Formula  Space group  System  Theory  Remark  ⁸⁹Y principal hyperfine coupling constant (smallest in magnitude) [MHz]  Intermediate-magnitude principal value of the ⁸⁹Y hyperfine tensor [MHz]  Largest-magnitude principal value of the ⁸⁹Y hyperfine tensor [MHz]
cubic Y2O3  Ia-3  vacancy of Y next to interstitial H, charge -1, spin 1/2, on the Y site with 6 O at a mean 2.28 Å, about C1 symmetry, nucleus: Y with 6 O at 2.12 to 2.39 Å, 2.39 Å from the atom with the most spin  hybrid DFT (HSE06)  this charge is never the stable one; the isotropic part lacks core polarization  4.77  4.96  5.63